When an extra K atom in amorphous Ni60Nb40 (relaxed from the largest voids, mean over sites) is calculated with PBEsol on r²SCAN geometries (remark: the same calculation in r2SCAN missed its lab check; a learned potential made the glass; single hops understate the barrier to diffusion), the smallest single-jump activation barrier is 1.62 eV.

We ran DFT (r2SCAN) on a single interstitial Ti atom in a-W64B20N16 (largest-void insertion with ionic relaxation, mean of the per-site values) (remark: this method missed its lab check; a learned potential made the glass; the glass settled further at some sites; some hops don't start from their lowest state; single hops understate the barrier to diffusion) and found that its smallest single-jump activation barrier is 2.22 eV and its insertion energy at the transition state of the easiest hop, with respect to bulk Ti is 1.23 eV.

When a single interstitial Ag atom in a-Ir45Ta55 (largest-void insertion with ionic relaxation, mean of the per-site values) is calculated with DFT (r2SCAN) (remark: this method missed its lab check; a learned potential made the glass; other atoms move most in some hops; single hops understate the barrier to diffusion), the smallest single-jump activation barrier is 2.28 eV.

We ran DFT (r2SCAN) on a single interstitial Re atom in a-Hf41Si11N48 (largest-void insertion with ionic relaxation, mean of the per-site values) (remark: this method missed its lab check; a learned potential made the glass; single hops understate the barrier to diffusion) and found that its smallest single-jump activation barrier is 1.56 eV and its insertion energy at the transition state of the easiest hop, with respect to bulk Re is 2.72 eV.